Simulation summary

- tetragonal Ru$_{2}$ZrY (P4/mmm): DFT (r2SCAN) 4d-projected electron count per Y site in the occupied bands 2.1, centroid of the occupied Y 4d PDOS (E$_{F}$ = 0) -2.14 eV, 4d-projected electron count per Zr site in the occupied bands 2.8, centroid of the occupied Zr 4d PDOS (E$_{F}$ = 0) -2.19 eV, 4d-projected electron count per Ru site in the occupied bands 7.4, centroid of the occupied Ru 4d PDOS (E$_{F}$ = 0) -1.88 eV